Calculated properties

monoclinic Sc3YO [P21/c] / r2SCAN / work of adhesion at the interface with Mg(0001) calculated with the r2SCAN functional: 1.28 J m⁻² / γ_int with Mg(0001) (r2SCAN): 0.51 J m⁻² / Wad/W_coh with Mg(0001) (r2SCAN): 1.05
rhombohedral Ti3N [R-3m], partner: Mg(0001) / r2SCAN / work of adhesion at the interface with Mg(0001) calculated with the r2SCAN functional: 2.74 J m⁻²